compound	system	theory	remark	mean abs(C_Q) of In-115 over all sites [MHz]	¹¹⁵In QCC C_Q (mean magnitude over the 8 atoms with an oxygen coordination number of 5) [MHz]	¹¹⁵In QCC C_Q (mean magnitude over the 16 atoms with an oxygen coordination number of 6) [MHz]
amorphous In-Zn mixed oxide with a molar In-to-Zn ratio of 1:2	24 In atoms, non-defective cell, melt-quench realization 7	r2SCAN with semicore states	such values missed their lab check, which had only other elements; a learned potential made the glass	208	211	206